Simulation summary

Calculations on the second transition state in the aqueous cleavage of the Ga-Sb bond of GaCl2(H2O)-SbH2 (a cluster model of GaSb) by HCl (3 further explicit waters, etchant at 1 mol/L, its parts already together, a path on which the metal first binds the new group; at this point: H transfer) with B3LYP-D4/C-PCM yield a distance between the central Ga and the leaving Sb of 2.627 Å and a magnitude of the imaginary vibrational frequency of 507 cm-1.

Calculations on the second transition state for Ga–Sb bond breaking in GaSb etching by liquid water (cluster model GaCl2(H2O)-SbH2) (3 further explicit waters, in pure water, hydrolysis; at this point: Ga-Sb breaks) with B3LYP-D4/C-PCM yield a distance between the central Ga and the leaving Sb of 3.025 Å and a magnitude of the imaginary vibrational frequency of 73 cm-1.